First-principles data

- CHOH* on Ir(111) with C5H5 preadsorbed at 1.9 nm⁻², supercell area of 1.61 nm²: RPBE//rev-vdW-DF2 (remark: the same calculation in rev-vdW-DF2 missed its lab check on clean surfaces; the layer has a lower arrangement that the search missed) formation energy taking CH4(g), H2O(g) and H2(g) as reference states 1.91 eV
- Al(N(CH3)2)2 adsorbed on Al/Co-terminated CoAl(110) precovered with 14.3 Al per nm², supercell area of 0.91 nm²: optB88-vdW//rev-vdW-DF2 (remark: the same calculation in rev-vdW-DF2 missed its lab check on clean surfaces) E_f (vs. Al(s), CH4(g), NH3(g), H2(g)) 0.49 eV, E_ads − E_ads(clean surface), positive if weaker -0.35 eV
- COOH adsorbed on Ru(10-15) precovered with 1.2 dmbd per nm², 1.69 nm² cell, dmbd: 2,3-dimethylbutadiene: optB88-vdW//rev-vdW-DF2 (remark: the same calculation in rev-vdW-DF2 missed its lab check on clean surfaces) formation energy taking H2O(g), CH4(g) and H2(g) as reference states 0.62 eV
- HfH(NH2)Cp adsorbed on Hf/N-terminated HfN(100): rev-vdW-DF2 (remark: this method missed its lab check) E_f (vs. Hf(s), CH4(g), NH3(g), H2(g)) 1.89 eV
- CH2 adsorbed on Mo(110) precovered with 1.7 C6H6 per nm², 1.75 nm² cell: r2SCAN+rVV10//rev-vdW-DF2 (remark: the same calculation in rev-vdW-DF2 missed its lab check on clean surfaces) ΔE_f [CH4(g)/H2(g) reference] 0.16 eV
- O-vacancy defect near the interface of an amorphous ZrO2 film on amorphous SiO2, 4.7 Å into the amorphous ZrO2 from interface 2, site bonded to 2 Zr, E_F at the VBM of amorphous ZrO2, vs. O2 molecules: HSE06 (remark: one site in one model; not checked against measurements) formation energy of the defect with charge q = +1 2.10 eV, formation energy of the defect with charge q = 0 6.39 eV
- near-interfacial V_Si center in a HfSiO4-on-Si(001) stack, d = 4.6 Å into Si, interface 1, upper Si (001)/HfSiO4, 4 Si neighbours bonded to the site, E_F = VBM(Si), referenced to Si: HSE06 (remark: one site in one model; a nearby site is lower; a lower state of another sort isn't counted; not checked against measurements) formation energy of the defect with charge q = +2 3.42 eV, formation energy of the defect with charge q = 0 3.27 eV, formation energy of the defect with charge q = -2 5.12 eV
- zinc on the hafnium site near the interface of a-HfO2 on a-In3GaZn2O8, 0.9 Å into amorphous HfO2 from interface 2, site bonded to 8 O, E_F at the VBM of amorphous In3GaZn2O8, vs hcp Zn and hcp Hf: HISS (remark: one site in one model; includes a wider rearrangement of the stack; a hybrid's energy for a metal is a doubtful reference; not checked against measurements) formation energy of the defect with charge q = +1 8.34 eV, formation energy of the defect with charge q = 0 9.53 eV
- Al(C2H5)Cl adsorbed on the Al-terminated Ni2Al3(10-11) surface: rev-vdW-DF2 (remark: this method missed its lab check) E_f (vs. Al(s), CH4(g), HCl(g), H2(g)) -0.93 eV
- H_i near the a-La2O3/a-SiO2 interface, d = 3.0 Å from interface 2 (a-La2O3 side), La_1O_1 neighbour shell at q = +1, La_3 at q = -1, E_F = E_V of a-La2O3, H2 molecule reservoir: r2SCAN (remark: one site in one model; its depth differs with its charge; not checked against measurements) formation energy of the defect with charge q = +1 -2.62 eV, formation energy of the defect with charge q = -1 2.22 eV
- CHCHCCH(O)CH2CHCC adsorbed on Rh(100): RPBE//rev-vdW-DF2 (remark: the same calculation in rev-vdW-DF2 missed its lab check) formation energy taking CH4(g), H2O(g) and H2(g) as reference states 11.11 eV
- O_i near the a-Al2O3/a-InGaZn4O7 interface, 4.3 Å into the amorphous InGaZn4O7 from interface 1, bonded to 1 Ga + 1 In + 2 Zn at charge 0, bonded to 2 Al + 1 In + 1 Zn at charge -2, Fermi level at the VBM of amorphous InGaZn4O7, against O2 molecules: HISS (remark: one site in one model; includes a wider rearrangement of the stack; not converged with the cell's size; its depth differs with its charge; not checked against measurements) formation energy of the defect with charge q = -2 5.05 eV
- atomic Ru adsorbed on Ru/Si-terminated CsCl-type RuSi(110) precovered with 12.3 Si per nm², supercell area of 0.97 nm²: r2SCAN+rVV10//rev-vdW-DF2 (remark: the same calculation in rev-vdW-DF2 missed its lab check on clean surfaces; the surface itself rearranges) ΔE_form vs. Ru(s) -0.63 eV, E_ads − E_ads(clean surface), positive if weaker -2.28 eV
- interstitial H near the interface of orthorhombic Hf0.5Zr0.5O2(100) on amorphous Al2O3, 6.5 Å into the orthorhombic Hf0.5Zr0.5O2 from interface 1, bonded to 1 O at charge +1, bonded to 1 Hf + 1 Zr at charge -1, Fermi level at the VBM of orthorhombic Hf0.5Zr0.5O2, against H2 molecules: HISS (remark: one site in one model; its depth differs with its charge; not checked against measurements) formation energy of the defect with charge q = +1 -3.43 eV, formation energy of the defect with charge q = -1 5.92 eV
- Ta(NH3)Cp(CO)3 adsorbed on N-terminated ε-TaN(10-11): optB88-vdW//rev-vdW-DF2 (remark: the same calculation in rev-vdW-DF2 missed its lab check; some starts fell apart, so it may be short-lived) formation energy relative to Ta(s), CH4(g), H2O(g), NH3(g) and H2(g) 5.66 eV
- SiCl3 adsorbed on Ni-terminated δ-Ni2Si(100) (axes b < a < c) precovered with 15.3 Si per nm², 1.05 nm² cell: optB88-vdW//rev-vdW-DF2 (remark: the same calculation in rev-vdW-DF2 missed its lab check on clean surfaces) formation energy taking HCl(g), SiH4(g) and H2(g) as reference states -3.40 eV, E_ads − E_ads(clean surface), positive if weaker 0.64 eV